{"formula": "GeSSe", "sg": "No. 156", "case": "-0.8% biaxial strain in the (0001) plane", "xc": "PBE+D3(BJ)", "out-of-plane strain normal to (0001) [%]": 0.684}
{"formula": "CrMoN2", "sg": "P-3m1", "case": "+3% biaxial strain in the (0001) plane", "xc": "PBE", "remark": "doubtful", "out-of-plane strain normal to (0001) [%]": -1.555}
{"formula": "FeNiO2", "sg": "P3m1", "case": "-1.2% biaxial strain in the (0001) plane", "xc": "PBE", "out-of-plane strain normal to (0001) [%]": 1.004}
{"formula": "Ga8S3Se5", "sg": "No. 156", "case": "-1.5% biaxial strain in the (0001) plane", "xc": "PBE+D3(BJ)", "out-of-plane strain normal to (0001) [%]": 0.897}
{"formula": "MoSeTe", "sg": "P-3m1", "case": "-3.6% biaxial strain in the (0001) plane", "xc": "PBE+D3(BJ)", "out-of-plane strain normal to (0001) [%]": 1.635}
{"formula": "magnesium zinc sulfide Mg6ZnS7", "sg": "No. 166", "case": "-1.5% biaxial strain in the (0001) plane", "xc": "PBE", "out-of-plane strain normal to (0001) [%]": 0.811}
{"formula": "vanadium nickel fluoride VNiF", "sg": "No. 160", "case": "-1.5% biaxial strain in the (0001) plane", "xc": "PBE", "out-of-plane strain normal to (0001) [%]": 0.848}
{"formula": "In4Ga3As7", "sg": "R3m", "case": "-1% biaxial strain in the (0001) plane", "xc": "PBEsol", "out-of-plane strain normal to (0001) [%]": 0.548}
{"formula": "mercury zinc selenide HgZnSe2", "sg": "No. 156", "case": "-0.5% biaxial strain in the (0001) plane", "xc": "r²SCAN", "out-of-plane strain normal to (0001) [%]": 0.366}
{"formula": "sodium lithium sulfide NaLiS2", "sg": "No. 156", "case": "+1.5% biaxial strain in the (0001) plane", "xc": "PBEsol", "out-of-plane strain normal to (0001) [%]": -0.505}
{"formula": "YMoSe3", "sg": "P3m1", "case": "+3.6% biaxial strain in the (0001) plane", "xc": "PBE+D3(BJ)", "out-of-plane strain normal to (0001) [%]": -3.356}
{"formula": "Cu2Ti3TeP6O24", "sg": "R3", "case": "+1.5% biaxial strain in the (0001) plane", "xc": "r²SCAN", "out-of-plane strain normal to (0001) [%]": -1.602}